DFT results

PBE predicts that the (001) face of TiHfSi<sub>4</sub> (space group No. 13) (8.4 Å slab) has a work function of 4.10 eV.